DFT results

Within r2SCAN meta-GGA, grain boundary diffusion of S along the Σ3(111)[1-10] symmetric tilt boundary of fcc Cu (remark: this method missed its lab check) is found to have an energy of the segregated solute minus that at its most stable site in bulk Cu of -0.01 eV.